Calculated properties

Formula	Case	Functional	Remark	Result
acac adsorbed on Al-terminated NiAl(100)	acac: acetylacetonate	optB88-vdW//rev-vdW-DF2	the same calculation in rev-vdW-DF2 missed its lab check	E_form (ref. CH4(g), H2O(g), H2(g)) 1.38 eV
CHN(CH)CH2CH2N adsorbed on Co/Si-terminated CoSi2(110)	-	optB88-vdW//rev-vdW-DF2	the same calculation in rev-vdW-DF2 missed its lab check	E_form (ref. CH4(g), NH3(g), H2(g)) 3.78 eV
C on Si's site near the interface of SiO2 on Si(001) (model 3)	1.4 Å into the amorphous SiO2 from interface 2, at a site bonded to 4 O, Fermi level at the VBM of Si, against graphite and Si	HISS	one site in one model; not checked against measurements	formation energy (q = 0) 7.88 eV; formation energy (q = -1) 10.89 eV
CH3C(CH)(CH3)NH2 on W(110)	-	r2SCAN+rVV10//rev-vdW-DF2	the same calculation in rev-vdW-DF2 missed its lab check	E_form (ref. CH4(g), NH3(g), H2(g)) 1.38 eV
O vacancy near the interface of SiO2 on Si0.5Ge0.5(001) at the in-plane lattice constant of Si	depth 4.2 Å in a-SiO2 from interface 1, 2-fold Si-coordinated site, EF = EV(Si0.5Ge0.5), O2 molecule as reference	DFT-r2SCAN	one site in one model; not checked against measurements	formation energy (q = 0) 5.52 eV
atomic Si adsorbed on Si-terminated IrSi(011) (axes b < a < c) precovered with 12.7 Si per nm²	1.57 nm² cell	rev-vdW-DF2	this method missed its lab check on clean surfaces; the surface itself rearranges	formation energy w.r.t. SiH4(g) + H2(g) -0.28 eV; ΔΔE_ads vs. clean surface (positive = weaker binding) 0.45 eV
near-interfacial oxygen vacancy in the Al2O3/Ge(001) system	6.0 Å into the amorphous Al2O3 from interface 2, the lower (001) face of Ge against Al2O3, at a site bonded to 3 Al, Fermi level at the VBM of Ge, against O2 molecules	HISS	one site in one model; includes a wider rearrangement of the stack; not converged with the cell's size; a lower structure may be missing; not checked against measurements	formation energy (q = +2) 4.06 eV
NH2NH adsorbate on Rh(111) precovered with ethylcyclopentadienyl at an areal density of 1.9 nm⁻²	supercell area of 1.57 nm²	RPBE//rev-vdW-DF2	the same calculation in rev-vdW-DF2 missed its lab check on clean surfaces	formation energy w.r.t. NH3(g) + H2(g) 1.62 eV
Cu(cyclo[CCHCHCHCH]) adsorbed on Al/Cu-terminated η2-CuAl(001) (axes b < c < a)	-	rev-vdW-DF2	this method missed its lab check	reaction energy of formation from solid copper, gaseous CH4 and gaseous H2 5.63 eV
cyclo[CCH2CH2CHCHCH2CH2CH] coadsorbed with 3.9 preadsorbed N atoms per nm² on Ir(111)	supercell area of 1.03 nm²	optB88-vdW//rev-vdW-DF2	the same calculation in rev-vdW-DF2 missed its lab check on clean surfaces; the layer rearranges into a higher form than its reference, and a lower one may exist	formation energy w.r.t. CH4(g) + H2(g) 6.85 eV; ΔΔE_ads vs. clean surface (positive = weaker binding) 0.56 eV
vacant O site near the interface between SiO2 and relaxed Si0.25Ge0.75(001)	depth 0.0 Å in a-SiO2 from interface 1, 2-fold Si-coordinated site, EF = EV(Si0.25Ge0.75), O2 molecule as reference	DFT-r2SCAN	one site in one model; not checked against measurements	formation energy (q = 0) 4.75 eV; formation energy (q = -1) 7.78 eV; formation energy (q = -2) 8.63 eV
carbon interstitial near the heterointerface of an amorphous Al2O3 film on amorphous InGaZn4O7	5.7 Å into the amorphous InGaZn4O7 from interface 2, bonded to 3 O at charge +4, bonded to 1 In + 2 O at charge +2, Fermi level at the VBM of amorphous InGaZn4O7, against graphite	DFT-r2SCAN	one site in one model; not checked against measurements	formation energy (q = +2) -0.25 eV
interstitial Ga near the interface of amorphous SiO2 on amorphous InGaZnO4 (model 2)	0.9 Å into the amorphous InGaZnO4 from interface 2, bonded to 5 O at charge +3, bonded to 3 O + 1 Si at charge +1, Fermi level at the VBM of amorphous InGaZnO4, against α-Ga	DFT-HSE06	one site in one model; includes a wider rearrangement of the stack; a hybrid's energy for a metal is a doubtful reference; not checked against measurements	formation energy (q = +1) -2.05 eV
SiH3SiH2 on Ni-terminated δ-Ni2Si(100) (b < a < c setting) with 5.7 Cl nm⁻² preadsorbed	supercell area of 1.05 nm²	optB88-vdW//rev-vdW-DF2	the same calculation in rev-vdW-DF2 missed its lab check on clean surfaces; the layer rearranges into a higher form than its reference, and a lower one may exist; an adsorbate has partly split	formation energy w.r.t. SiH4(g) + H2(g) -1.41 eV
oxygen vacancy near the interface between Al2O3 and In-terminated InAs(001)	1.8 Å into the amorphous Al2O3 from interface 2, the lower cation-terminated (001) face of InAs against Al2O3, at a site bonded to 3 Al, Fermi level at the VBM of InAs, against O2 molecules	HISS	one site in one model; not checked against measurements	formation energy (q = 0) 6.53 eV
SiH3SiH2SiH2_ad on the CoSi(100) facet terminated by both Co and Si and already bearing PF3 at a surface density of 4.3 nm⁻²	supercell area of 1.17 nm²	r2SCAN+rVV10//rev-vdW-DF2	the same calculation in rev-vdW-DF2 missed its lab check on clean surfaces; an adsorbed state may be short-lived; the slab's lower magnetic state isn't used	formation energy w.r.t. SiH4(g) + H2(g) -0.88 eV